{"compound": "LaRu₂GeP", "space_group": "I4mm", "system": "neutral lanthanum interstitial (Laᵢ), 25 atoms/cell", "method": "rev-vdW-DF2", "density of states within about 0.4 eV of the Fermi energy [states/eV per atom]": 0.409}
{"compound": "CaI₂", "space_group": "R3̄m", "system": "sheet, 2-layer", "method": "PBEsol+D3(BJ)", "CBM depth below vacuum [eV]": 2.89}
{"compound": "LaRu₂In₂B", "space_group": "P4/mmm", "system": "gallium substituting for boron (Ga_{B}), 1 in every 4 substituted", "method": "r2SCAN", "density of states within about 0.4 eV of the Fermi energy [states/eV per atom]": 0.391}
{"compound": "Ba₆RhSb₂", "space_group": "P31m", "system": "neutral rhodium interstitial (Rhᵢ), 27 atoms/cell", "method": "PBEsol", "maximum host-atom displacement [angstrom]": 1.276}
{"compound": "Ba3Al2Ge2", "space_group": "Immm", "system": "(100) surface, 4.3 Å film", "method": "PBEsol", "density of states within about 0.2 eV of the Fermi energy [states/eV per atom]": 1.112}
{"compound": "Ti2MoSb", "space_group": "P4/mmm", "system": "(110) surface, 12.0 Å film", "method": "HISS", "calculated band gap Eg [eV]": 0.00}
{"compound": "La4CuZn", "space_group": "P4/mmm", "system": "neutral La-on-Zn antisite, 24-atom cell, from the pure elements", "method": "HSE06", "remark": "doubtful: it includes the strain energy of another functional's geometry", "defect formation enthalpy ΔHf [eV]": 1.83}
{"compound": "SrY₂F₈ (001) surface", "space_group": "C2", "system": "d_slab = 15.4 Å", "method": "PBEsol", "surface energy γ [J m-2]": 0.50}